formula & case & functional & remark & result \\
\hline
SiBr2Cl2 adsorbed on Si-terminated HfSi(210) (axes b < c < a) & - & rev-vdW-DF2 & - & shortest adsorbate-to-substrate Br–Hf bond distance 2.86 angstrom; longest Cl-Si bond length in the adsorbate 2.05 angstrom; longest Si-Br bond length in the adsorbate 2.29 angstrom \\
HBr adsorbed on aminated monoclinic HfO2(001), with 3.8 bridging NH2 and 3.8 bridging OH per nm² & coverage 0.95 per nm², intact & r2SCAN+rVV10 & the surface is metastable, as it has a lower form; at best metastable, as a reacted form is lower in r2SCAN+rVV10 & shortest Br(adsorbate)-Hf(surface) bond length 3.42 angstrom; shortest donor-H-to-acceptor distance in N-H···Br hydrogen bonds from the surface 2.71 angstrom; largest change in bromine-hydrogen bond length on adsorption 0.007 angstrom \\